Computed values

1. single niobium atom on the (211) face of molybdenum: transition-state theory on PBEsol with r2SCAN+rVV10's prefactor (remark: the same calculation in r2SCAN+rVV10 missed its lab check on barriers) hopping rate per path in the second easiest direction at 25 °C 9.9e-31 s⁻¹, hopping rate per path in the second easiest direction at 100 °C 3.4e-22 s⁻¹, hopping rate per path in the second easiest direction at 250 °C 1.8e-12 s⁻¹, hopping rate per path in the second easiest direction at 400 °C 4.5e-07 s⁻¹
2. metal-ferroelectric-metal stack of (001)-oriented Pca2_1 Hf0.5Zr0.5O2 and Ni(001) electrodes at zero bias, t_FE = 10 cation layers, ordered alloy, Ni (FCC) strained to match the FE, single domain, abrupt metal/FE interfaces, P = 0 for cubic fluorite: PBEsol on r2SCAN+rVV10 geometries (remark: not checked against measurements) E_z in the film (+z along the out-of-plane polarization) 2.0 MV/cm
3. magnesium oxide (MgO), interstitial Sn diffusion, path: the lowest for long-range travel, charge +4: HSE06 (remark: not checked against measurements) migration barrier E_m 3.32 eV, migration volume (positive if pressure raises the barrier) 9.4 Å^3, rate of change of the diffusion barrier with equibiaxial tensile strain in the (001) plane, lowest value over orientations -512 meV/%, dE_m/dε for in-plane biaxial strain, (001) plane (ε > 0 in tension, max. over orientations) 55 meV/%, min. dE_m/dε over orientations (uniaxial stress ∥ [110], tensile ε > 0) -290 meV/%, maximum strain derivative of the migration barrier over orientations, uniaxial stress along [110] (tensile strain positive) 35 meV/%
4. an extra Ir atom in phosphosilicate glass with one P to eight Si, charge 0, mean over cells' lowest sites: r²SCAN (remark: the glass is a bond-switching model) net atomic charge of Ir from Bader analysis 0.10 e, total magnetic moment 1 μ_B
5. gallium nitride (GaN), Cr on the Ga site, charge -1, spin 2, about C3v symmetry, nucleus: N with 4 Ga at 1.93 to 1.96 Å, 4.95 Å from the atom with the most spin, mean of 6 alike: HSE06 N_p↑ − N_p↓ in the atom's PAW sphere 0.002 electrons
6. amorphous indium gallium oxide with an atomic In:Ga ratio of 2:1, In atom (bonded to 6 O at 2.07 to 2.29 Å), quenched, defect-free, sample ID 5: HSE06 on r2SCAN geometries (remark: such values missed their lab check, which had only other elements; a learned potential made the glass) ¹¹⁵In C_Q -192 MHz
7. AlSc [Pm-3m, no. 221], scandium atoms randomly occupying aluminum lattice sites, defect concentration 6.1 per 100 sites overall, 12% on the Al sublattice, FM starting configuration, frozen lattice, orientationally averaged, 1/ρ = 1/ρ_↑ + 1/ρ_↓: r2SCAN + Kubo-Greenwood on PBEsol geometries (remark: spin mixing could raise it; this functional tends to overestimate metals' moments; relaxed without spin) residual resistivity ρ_0 128 uOhm cm, concentration-normalised residual resistivity of the defects 21 μΩ cm per % of sites
8. amorphous indium zinc oxide with an atomic In:Zn ratio of 5:1, O atom (bonded to 2 In and 1 Zn; 3.21 Å from the defect) at an O vacancy holding one H (charge +1; as H on metal; the missing O was bonded to 4 In; nearest metals In at 2.0 Å, In at 2.3 Å, In at 2.5 Å, In at 2.9 Å and Zn at 3.4 Å): r²SCAN (remark: not checked against measurements; a learned potential made the glass; without the cell's charged background, about 0.2 eV higher per unit of positive charge; with the core hole its sign may differ) initial-state O 1s core-level binding energy shift relative to the O average in the defect-free film 0.18 eV, initial-state ΔBE(O 1s) vs. the same atom without the defect 0.30 eV
9. α-aluminum oxide, complex formed by Mg on the Al site and an O vacancy, total spin moment of 1 μB in the 0 charge state and 0 μB in the -1 charge state: HSE06 mass-weighted displacement ΔQ between charge states 0 and -1 1.76 amu^½ Å, largest atomic displacement between the 0 and -1 charge states 0.22 Å
10. amorphous In-Ga-Zn-O (In:Ga:Zn = 2:1:1), O atom (neighbours Ga at 1.85 Å (which has 4 O), Zn at 1.91 Å (4 O), In at 2.23 Å (5 O), In at 2.24 Å (6 O); 3.13 Å from the defect) at an O vacancy (charge +2; the missing O was bonded to 1 In and 2 Ga; nearest metals Ga at 1.7 Å, Ga at 2.2 Å, In at 2.3 Å, Zn at 3.1 Å and In at 3.3 Å), broadened by 1 eV, energy scale aligned to the experimental peak of ZnO: r2SCAN with a full core hole (remark: such values missed their lab check; a learned potential made the glass; includes a lasting rearrangement of the glass) O K-edge XAS peak position (5th of 5 peaks) 546.6 eV
11. bixbyite indium(III) oxide, Ru on the In site, indium site with S6 site symmetry, charge +2, 3 unpaired electrons, no scattering by free carriers, 1e20 defects per cm³: r2SCAN + T-matrix and Boltzmann transport (remark: this method missed its lab check on dopants that give free carriers; leaves out scattering by the defect's spin or reorientation; the change in the bonds probably reaches beyond the atoms calculated) LTC at 300 K with the defect modelled solely by its mass difference ΔM 13.4 W m⁻¹ K⁻¹
12. anatase titanium dioxide, interstitial Ni diffusion, path: the lowest for long-range travel, charge +2: PBEsol (remark: a rival form or path lies close; not checked against measurements) migration volume (positive if pressure raises the barrier) 1.4 Å^3
13. arsenic selenide (As2Se3) [C2/m, no. 12], Ta interstitial, chemical potentials referenced to the elemental phases: HSE06 (remark: a lower state may be missing; the guest may have taken a host atom's site; a hybrid suits this metal reservoir poorly; not checked against measurements) formation energy (E_F = E_g/2) -0.67 eV, q minimizing the formation energy E_f(q) at E_F = E_g/2 above the VBM 3 e, formation energy (charge +3, Fermi level at VBM) -2.20 eV
14. O substituting for N at the Σ7 (21-30) twin boundary in WC-type TaN, one solute atom per 0.90 nm²: RPBE (remark: not checked against measurements; the cut leaves faces that lie above the crystal's plain ones) free-surface minus interface segregation energy per solute atom (Rice-Wang, negative = embrittling), with the most stable site on either fracture surface -0.80 eV
15. Al(CH3CH(CH2)CH3)(EtCp) adsorbed on Al-terminated NiAl(100): r2SCAN+rVV10//rev-vdW-DF2 (remark: the same calculation in rev-vdW-DF2 missed its lab check; an adsorbate's ring lies on the surface, and has nearly left its metal; some starts fell apart, so it may be short-lived) formation energy with Al(s), CH4(g) and H2(g) as reference states 8.31 eV
16. copper iodide (CuI) [F-43m, no. 216], (111)[-1-12] shear loading, all other σ_ij = 0: HSE06 on r2SCAN geometries (remark: on a coarse k-mesh that may miss the band edges) band gap at the r2SCAN maximum stress 2.36 eV
17. the reaction N2H4* → 2 NH2* on Ru(0001) precovered with 5.9 C2H5 per nm², 1.02 nm² cell: optB88-vdW//rev-vdW-DF2 (remark: not checked against measurements) energy of reaction with all species adsorbed separately -1.66 eV
18. gallium phosphide (GaP), P vacancy, total spin moment of 1 μB in the 0 charge state and 0 μB in the -1 charge state: HSE06 + one-dimensional multiphonon theory (remark: one charge is never the lowest (negative U); from an extrapolated curve; such values missed their lab check badly, and real capture can be far faster) electron capture cross section by direct multiphonon emission at 300 K for the defect in charge state 0 4.5e-18 cm², electron capture cross section by direct multiphonon emission at 150 K for the defect in charge state 0 2.2e-20 cm², electron capture cross section by direct multiphonon emission at 450 K for the defect in charge state 0 3e-17 cm², C_n (300 K, direct multiphonon capture, defect charge q = 0 before capture) 8.6e-11 cm³/s, thermal activation energy of σ_n near 300 K, electron capture at q = 0 0.15 eV
19. AlCu3 [Pmmn, no. 59], isolated [100] wire in vacuum, 0.63 nm in diameter,, transport along the wire at 300 K, repeat unit Al3Cu8 (11 atoms), axes chosen so that a is shorter than b: RPBE on rescaled r2SCAN geometries (remark: not checked against measurements) ballistic electrical conductance for a chemical potential shift of -0.2 eV 4.16 G₀, ballistic electrical conductance for a chemical potential shift of -0.1 eV 4.02 G₀, ballistic electrical conductance for a chemical potential shift of +0.1 eV 4.90 G₀, ballistic electrical conductance for a chemical potential shift of +0.2 eV 4.65 G₀
20. SiH3SiH2* + SiH2* formation from SiH3SiH2SiH2* on the (210) plane of HfSi with a terminating Si layer (unit cell edges b < c < a): RPBE//rev-vdW-DF2 (remark: not checked against measurements; an adsorbate has partly split) energy of reaction with all species adsorbed separately -0.26 eV
21. aqueous cleavage of the Si-N bond of Si(OSiH3)3-NHSiH3 (a cluster model of silicon oxynitride) by HO2⁻ (keeping its O-O bond), associative pathway, 3 additional explicit waters, etchant concentration 1 mol/L: ωB97M-V/C-PCM//B3LYP-D4 (remark: this method missed its lab check; ωB97M-V's Si-N barriers are far below those from measured etch rates) ΔG‡(25 °C, largest rise from reactants or any earlier minimum) 32.6 kJ mol⁻¹, base-10 logarithm of the per-bond Eyring rate in s⁻¹ at 25 °C and an etchant concentration of 1 mol L⁻¹ 7.1
22. nickel monosilicide (NiSi) [Pnma, no. 62], interstitial O diffusion, highest TS for [010] diffusion, O coordination: 2 Si + 2 Ni: r²SCAN q_Bader(O) -1.64 e, O Bader volume 9.8 Å^3
23. the reaction ZrF4* + AlH3* → AlH3F* + ZrF3* on Al-terminated D023-ZrAl3(110): RPBE//rev-vdW-DF2 (remark: this method puts whole depositions too far uphill) energy of reaction with all species adsorbed separately 0.82 eV
24. zinc oxide (ZnO), complex formed by In on the Zn site and N on the O site, charge 0, C3v symmetry, local vibrational mode: the 2nd highest of 2, 2-fold degenerate: RPBE at r2SCAN's lattice (remark: its lab check passed, but had no case like this) harm. freq. 619 cm^-1
25. amorphous In-Zn oxide (In:Zn = 2:1), O atom (neighbours In at 2.08 Å (which has 4 O), In at 2.22 Å (6 O), In at 2.25 Å (6 O), In at 2.31 Å (5 O)), defect-free, quenched sample 8, 1 eV broadening, energy scale calibrated to ZnO's measured peak: LAK with a full core hole on r2SCAN geometries (remark: not checked against measurements; a learned potential made the glass) cross section at the 1st of 3 maxima in the O K-edge NEXAFS spectrum 0.97 Mb, O K-edge absorption cross section at the 2nd of 3 peaks 0.72 Mb, σ_abs at the 3rd of 3 O K-edge peaks 0.40 Mb
26. 4H-silicon carbide [P6_3mc, no. 186], complex formed by N on the C site and O on the C site, 4H structure, net charge -1, on one carbon site having 4 silicon atoms 1.89 Å away and another having 4 between 1.88 and 1.90 Å away: r²SCAN Bader effective charge of an individual Si atom at a distance of 1.6 Å from the defect center 1.97 e, Bader effective charge of an individual Si atom at a distance of 2.2 Å from the defect center 2.80 e, Bader effective charge of an individual Si atom at a distance of 2.3 Å from the defect center 2.82 e, Bader effective charge of an individual Si atom at a distance of 2.5 Å from the defect center 1.84 e, Bader effective charge of an individual Si atom at a distance of 2.6 Å from the defect center 2.81 e, Bader effective charge of an individual C atom at a distance of 2.6 Å from the defect center -2.74 e
27. amorphous gallium zinc oxide with an atomic Ga:Zn ratio of 2:1, O atom (bonded to 2 Ga and 1 Zn; 3.80 Å from the defect) at an O vacancy (charge +2; the missing O was bonded to 2 Ga and 1 Zn; nearest metals Zn at 1.7 Å, Ga at 2.2 Å, Ga at 2.6 Å, Ga at 3.1 Å and Zn at 3.1 Å): HSE06 on r2SCAN geometries (remark: such values missed their lab check; a learned potential made the glass; includes a lasting rearrangement of the glass) nuclear quadrupole coupling constant C_Q of ¹⁷O 4.94 MHz
28. Co(Me-amd)2 adsorbed on Co/Si-terminated CoSi(100) precovered with 6.4 Cl per nm², 1.56 nm² cell, Me-amd: N,N'-dimethylacetamidinate: r2SCAN+rVV10//rev-vdW-DF2 (remark: the same calculation in rev-vdW-DF2 missed its lab check on clean surfaces; the energy of spin polarization is rev-vdW-DF2's; the slab's lower magnetic state isn't used; may be bound too weakly, as this method favours another spin) adsorption energy E_ads (negative = bound) -2.94 eV, shift in adsorption energy vs. the clean surface (positive if weaker) 2.04 eV
29. amorphous Si-O-C network in which 9% of the atoms are C and none are H (model stoichiometry Si42C10O64), reaction Si-O + HBr → Si-Br + H-O of one molecule with one Si-O bond, attack on Si bonded to 3 O and 1 C, cleaving one typical 1.66 Å bond to O that bridges 2 Si at 129°: PBE0-D3(BJ) on r2SCAN+rVV10 geometries (remark: not checked against measurements; the glass is a bond-switching model) relative energy ΔE of the reactant complex (free gas + empty glass = 0) -0.44 eV
30. β-Si3N4(10-10) after N → 3 Br substitution at 1.5 sites/nm² on the clean surface, in-plane supercell area: 1.32 nm2: HSE06//r2SCAN+rVV10 (remark: a rebuilt layer, which a real surface needn't reach) E_vac(modified) − E_vac(unmodified), each relative to the potential deep in the slab -0.09 eV
31. Al3Pd2 [P-3m1, no. 164], unsupported (10-10) film with a thickness of 3 nm, made, 25-atomic-layer slab with two Al-terminated surfaces: r²SCAN (remark: not checked against measurements) per-atom excess energy E_exc vs. bulk (0 K, extra atoms vs. Al metal) 0.096 eV per atom, excess energy per unit nominal surface area at 0 K with metallic aluminum as the reference for surplus atoms 1.45 J/m^2
32. bare Ir(111) surface, band of the C-H stretch of CH2 bonded to C and Ir (the lower in wavenumber of 2 such; one mode per cell) at the reacting site after the step ZnEt* → Zn* + Et* (earlier: ZnEt2 dissociates at its bond to Et), slab model with a cell area of 1.0 nm²: PBEsol (remark: the product may have lower forms) mean length of the bonds involved in the stretch 1.112 Å